| Formula | Space group | Case | Method | Remark | Result | lab value |
|---|---|---|---|---|---|---|
| MnNi3 | I4/mmm | (100) surface, 7.0 Å film | r2SCAN | - | total magnetic moment per atom 1.5 μ_B/atom | - |
| Mg3LaRh8 | No. 8 | neutral Mg antisite on the Rh site (site 2 of 4), calculated in a cell of 36 atoms | HISS | - | DOS near EF (about ±0.4 eV) 0.462 states/eV per atom | - |
| (001)-oriented CrSbS3 surface | No. 62 | 18.8 Å thick film | mBEEF | doubtful: it includes the strain energy of another functional's geometry | surface energy γ 0.1 J m⁻² | - |
| SnSSe | - | ultrathin sheet | MS0 | doubtful: the cell isn't fully relaxed | valence band maximum below the vacuum level 6.6 eV | - |
| HfPd5Al | No. 123 | neutral Al antisite on the Pd site (11-fold site), calculated in a cell of 56 atoms | optB88-vdW | - | DOS near EF (about ±0.4 eV) 0.148 states/eV per atom | - |
| ZrIr2In | I4/mmm | - | r2SCAN | - | DOS near EF (about ±0.2 eV) 0.234 states/eV per atom; mean Fermi speed 8.580 10⁵ m/s | - |
| VFe2Pt3 | No. 123 | - | PBEsol+DMFT | - | largest screened d-shell local moment in the paramagnetic phase 2.612 Bohr magnetons; highest instantaneous on-site magnetic moment of the d electrons 2.828 Bohr magnetons | - |
| Ge2Si | No. 5 | - | N12 | - | calculated largest gap near EF 0.635 eV; calculated electronic gap between occupied and empty levels 0.635 eV | - |
| Fr2PtCl6 | No. 225 | Br-on-Cl substitution, substituted fraction x = 1/24 | PET-MAD-S 1.6 (machine-learned potential) | - | substitution energy E_sub 0.3 eV | - |
| Ca5MgZn2 | No. 69 | - | HSE06 | - | DOS near EF (about ±0.4 eV) 0.756 states/eV per atom | - |
| Ag4CuAuV2Te8 | I-4m2 | - | BEEF-vdW | doubtful: it includes the strain energy of another functional's geometry | ΔEf -0.1 eV/atom | - |
| (0001)-oriented SnSb3 surface | No. 166 | 11.0 Å thick film | r2SCAN-L | doubtful: it includes the strain energy of another functional's geometry | surface energy γ 0.2 J m⁻² | - |
| Ta2CrS6 | No. 12 | ultrathin sheet, thickness 1 layer | PBEsol | doubtful: it includes the strain energy of another functional's geometry | ΔEf -1.0 eV/atom | - |
| (001)-oriented Pb4CdS5 surface | No. 71 | 10.3 Å thick film | MACE-MPA-0 (machine-learned potential) | - | surface energy γ 0.5 J m⁻² | - |
| Sr3Sc4O9 | No. 146 | Sn-on-Sc substitution (site 2 of 4), substituted fraction x = 1/8 | r2SCAN+D3(BJ) | doubtful: the moment doesn't fit the electron count, so bands are partly filled on this k-mesh | calculated largest gap near EF 2.257 eV; calculated electronic gap between occupied and empty levels 0.000 eV | - |
| BaCuSn | C2/m | (010) surface, 8.7 Å film | PBEsol | - | surface energy γ 0.9 J m⁻² | - |
| alpha-As2Te3 | C2/m | Co substituting for As (6-fold site), 1 in 12 | HSE06 | - | calculated largest gap near EF 0.876 eV; calculated electronic gap between occupied and empty levels 0.876 eV | undoped As2Te3 (C2/m): band gap 1.0 eV (298 K) |
| SrRhNiGa2 | No. 119 | - | OFR2 | - | DOS near EF (about ±0.2 eV) 0.403 states/eV per atom | - |
| NbNiSi | Imma | neutral Ni vacancy, 36-atom cell, from the pure elements | HSE06 | doubtful: it includes the strain energy of another functional's geometry | energy of formation 2.2 eV | - |
| Ca2Zn3InGa4 | No. 115 | neutral H interstitial, 30-site supercell, all Δμ = 0 relative to the elemental phases | PBEsol | doubtful: it relaxed to a cell whose proportions differ from the given one's by over 8% | energy of formation 0.2 eV | - |
| Mo4NiCuAl10 | No. 47 | neutral Mo antisite on the Al site (next to 8 Al and 4 Mo), calculated in a cell of 32 atoms | r2SCAN | - | average outward relaxation of the first-neighbor shell around the defect 0.011 Å; largest displacement of a host atom 0.046 Å | - |
| ZrPt6Zn5 | No. 65 | - | r2SCAN+SOC | doubtful: it includes the strain energy of another functional's geometry | ΔEf -0.7 eV/atom | - |
| (110)-oriented NbNiCuAl surface | No. 216 | 4.2 Å thick film | PBEsol | - | work function φ 4.6 eV | - |
| (010)-oriented Y6GeTe3Se2 surface | No. 12 | 6.2 Å thick film | PBEsol | - | work function φ 2.9 eV | - |
| Ru4NiAl3Ge2 | No. 12 | - | HSE06 | - | ΔEf -0.7 eV/atom | - |
| ZrSn3SSe7 | No. 1 | Te-on-Se substitution (site 1 of 7), substituted fraction x = 1/14 | rVV10 | - | substitution energy E_sub 0.5 eV | - |
| LiAuS2 | C2/m | (100) surface, 16.8 Å film | MS0 | - | CBM depth below vacuum 5.3 eV | - |
| NaHgSe | C2/m | - | r2SCAN+SOC | - | effective mass of electrons 0.25 m_0 | - |
| ScPt2In | - | (110) thin film, approx. thickness 9 Å, Ga instead of the outermost In | MS0 | - | DOS near EF (about ±0.2 eV) 0.397 states/eV per atom | - |
| SrRh2Sn2 | No. 129 | neutral Sr-site vacancy, calculated in a cell of 30 atoms | SOGGA | - | DOS near EF (about ±0.4 eV) 0.560 states/eV per atom | - |
| Ba4TiRu3O12 | No. 166 | K-on-Ba substitution (site 2 of 2), substituted fraction x = 1/8 | PBEsol | - | DOS near EF (about ±0.4 eV) 0.458 states/eV per atom; DOS spin polarization near EF -6.45 %; total spin magnetic moment of the cell 4.8 Bohr magnetons; maximum site-projected spin moment 0.692 Bohr magnetons | - |
| (10-10)-oriented Mg6In2Ga surface | No. 189 | 13.9 Å thick film | LDA | doubtful: the k-mesh, or the interpolation on it, may be too coarse | DOS near EF (about ±0.2 eV) 0.313 states/eV per atom | - |